First-principles data

1. monoclinic ordered ZrNI0.5Cl0.5 [C2/m]: r2SCAN+rVV10 magnetic moment per atom 0.00 μB per atom
2. orthorhombic Ca1 Er1 Ga1 [Pnma]: DFT (r2SCAN) formation energy from the elements -0.48 eV/atom
3. Zr5NiAl2 [I4/mcm]: r2SCAN+rVV10 density ρ 5.98 g/cm³, energy relative to competing phases 78 meV atom⁻¹, E_coh 5.63 eV/atom, total DOS at the Fermi energy 0.88 per eV per atom
4. TlCl3 [C2/m]: DFT (r2SCAN) high-frequency relative permittivity 3.74
5. Ge2P2S6 [P3]: r2SCAN+D4 density ρ 2.91 g/cm³
6. trigonal Cl1 S1 Zr1 [P3m1]: DFT (r2SCAN) width of the transparency window above the lowest plasmon 0.00 eV, width of the spectral range with hyperbolic behavior 1.25 eV, chroma √(a*² + b*²) 17, L* colour parameter 40, colour coordinate a* 6, yellowness (b*) -16
7. monoclinic Be1 F7 Na1 Sn1 [P2_1/c]: r2SCAN+rVV10 formation energy from the elements -3.02 eV/atom
8. Ga3SbO7 [R3c]: DFT (r2SCAN) density ρ 5.82 g/cm³, E_coh 4.67 eV/atom
9. monoclinic As4 Ga2 Sr3 [C2/c]: DFT (r2SCAN) calculated energy band gap 1.10 eV
10. orthorhombic Cs1 F2 I1 O2 [Pca2_1]: r2SCAN+rVV10 hydrostatic piezoelectric charge coefficient 8.1 pC/N, minimum principal strain per unit electric field along the polar axis -6.6 pC/N, largest shear piezoelectric strain constant 19.6 pC/N, k²_max (thickness-shear mode) 6.7 %
11. rhombohedral Al1 Os3 Ru1 Si3 [R3]: DFT (r2SCAN) density ρ 12.14 g/cm³, energy relative to competing phases 32 meV atom⁻¹, E_coh 6.50 eV/atom, total DOS at the Fermi energy 0.40 per eV per atom
12. orthorhombic As4 Cs2 O7 [Pmma]: r2SCAN+rVV10 formation energy from the elements -1.51 eV/atom
13. tetragonal ordered MgIrSb0.5As0.5 [P-4m2]: DFT (r2SCAN) formation energy from the elements -0.37 eV/atom
14. triclinic NbS3: r2SCAN+D4 atomic volume 19.4 Å^3/atom
15. NaSnTeI [Pmm2]: r2SCAN+rVV10 with independent particles and G0W0's gap, where absorption reaches 1 per μm photon energy at which the absorption coefficient reaches 1 μm⁻¹ 0.93 eV
16. orthorhombic S2 Se1 Sn3 [Pnma]: DFT (r2SCAN) high-frequency relative permittivity 11.85, min ω_opt(Γ) 35 cm⁻¹, highest Γ-point phonon frequency including LO–TO splitting 279 cm⁻¹
17. tetragonal Li1 O2 Tl1 [I4_1/amd]: hybrid DFT (HSE06) calculated energy band gap 1.31 eV
18. BaHBO2 [P21/c]: hybrid DFT (HSE06) calculated Eg (direct) 6.15 eV
19. TiCo3 [I4/mmm]: DFT (r2SCAN) root mean square Fermi velocity 3.48 10⁵ m/s, majority-minus-minority spin difference in the squared Drude plasma frequency Δ(ω_p²) 0.4 eV²
20. CoNiBeSi2 [P3m1]: DFT (r2SCAN) r2SCAN electron-phonon resistivity at 300 K in the lowest-resistivity direction 6.23 μΩ cm, maximum-to-minimum directional resistivity ratio from the r²SCAN functional 1.54, Ziman resistivity ρe-ph at T = 77 K (r²SCAN) 0.46 μΩ cm, phonon-limited TCR at 300 K 0.44 % per K, Drude relaxation time at 300 K (r2SCAN) 27.8 fs, r2SCAN plasma frequency 4.99 eV
21. tetragonal Cu1 In2 Mg3 [P4/mmm]: DFT (r2SCAN) formation energy from the elements -0.10 eV/atom
22. cubic Cl3 Lu1 [Fm-3m]: hybrid DFT (HSE06) calculated Eg (direct) 3.92 eV
23. monoclinic Os1 S1 Sb1 [P2_1/c], temperature: 300: Boltzmann equation in PET-MAD, on a structure that the potential relaxed and DFT didn't fractional contribution of the wave-like channel to κph at T = 300 K from the BTE using a machine-learning potential (MLP) 0.0 %, relative weight of the four-phonon channel in the scattering of phonons that carry heat, from MLIP-based Boltzmann transport at 300 K 3 %, Λ at κ_cum/κL = 0.5 (MLP-based phonon BTE, 300 K) 149.5 nm
24. rhombohedral I2 Sn2 Te1 [R-3m]: r2SCAN+rVV10 static relative permittivity 91.5
25. tetragonal Cl1 F1 Yb1 [P4/nmm]: DFT (r2SCAN) density ρ 7.34 g/cm³, energy relative to competing phases -45 meV atom⁻¹, E_coh 4.78 eV/atom
26. hexagonal Li2 Mg1 Si1 [P-6m2]: DFT (r2SCAN) density ρ 1.59 g/cm³, energy relative to competing phases 34 meV atom⁻¹, E_coh 2.63 eV/atom, total DOS at the Fermi energy 0.10 per eV per atom
27. Nb2ReOs [Fm-3m]: anisotropic Eliashberg theory in PBEsol superconducting transition temperature from anisotropic Eliashberg theory 11.4 K
28. rhombohedral Br3 Cl1 F2 Rb2 [R3m]: hybrid DFT (HSE06) calculated energy band gap 3.25 eV
29. orthorhombic Al1 P1 Si1 [Imm2]: hybrid DFT (HSE06) atomic volume 20.5 Å^3/atom
30. Nd4Ti4O9Se5 [P4/mmm]: hybrid DFT (HSE06) (remark: 4f levels left out) calculated energy band gap 1.28 eV
31. cubic perovskite CsMgCl3 [Pm-3m]: r2SCAN+rVV10 magnetic moment per atom 0.00 μB per atom
32. Ca4MgRh3H12 [Im-3m]: DFT (r2SCAN) atomic volume 10.1 Å^3/atom